Within WC, HfTaCSi in R3m is found to have a density of states within about 0.2 eV of the Fermi level of 0.653 states/eV per atom and a mean Fermi velocity of 3.897 10⁵ m/s. Ti₂Ag in I4/mmm, #139 was studied in DFT (PBEsol), where its density of states within about 0.2 eV of the Fermi level equals 0.711 states/eV per atom and its mean Fermi velocity equals 3.353 10⁵ m/s. Within DFT (PBEsol), TiWN2 in P-6m2 (on the lattice of HfWN2) is found to have a density of states within about 0.2 eV of the Fermi level of 0.386 states/eV per atom and a mean Fermi velocity of 2.059 10⁵ m/s. Within DFT (r2SCAN), VZn₂Al in P4/mmm, #123 (-3% (100) biaxial strain, out-of-plane dimension fixed) is found to have a density of states within about 0.2 eV of the Fermi level of 0.286 states/eV per atom and a mean Fermi velocity of 5.110 10⁵ m/s.